Computed values

compound; case; method; remark; initial-state average ICOHP of the back bonds to As left unbroken, for surface Ga that gains 1 added F neighbors [eV]; mean ICOHP per intact Ga–As back bond in the modified surface, surface Ga carrying 1 added F [eV]
initially bare GaAs(110), after adsorbing 0.7 HF per nm²; 1.35 nm² cell; r2SCAN+rVV10; from a provisional projection; -5.45; -4.85